Cl-terminated Si(100)-(2×1) (one Cl per dimer atom), surface Si atom (bonded to 3 Si, and to C of the adsorbate; 1.8 Å below the adsorbate-free surface's top heavy atom) beside intact adsorbed 1,3-dimethylimidazol-2-ylidene, coverage 0.85 per nm² by r2SCAN ΔSCF on r2SCAN+rVV10 geometries (remark: a bond of the surface opens) → Si 2p3/2 BE (vs. E_vac of the adsorbate-free surface, one-point calibration to experiment) 105.60 eV, Si 2p3/2 binding energy shift relative to the substrate peak 0.67 eV, initial-state term of ΔE_B(Si 2p3/2) relative to the substrate line 0.50 eV, ΔBE_final(Si 2p3/2) vs. substrate peak 0.17 eV